With DD-RSH-CAM, we obtain for Al_i in hexagonal boron nitride (remark: this charge state isn't settled) an Al–N nearest-neighbour bond length for charge -2 of 1.85 Å.
With DD-RSH-CAM, we obtain for Al_In in wurtzite indium nitride an Al–N nearest-neighbour bond length for charge 0 of 1.93 Å and an Al displacement from the ideal lattice site, charge state 0 of 0.01 Å.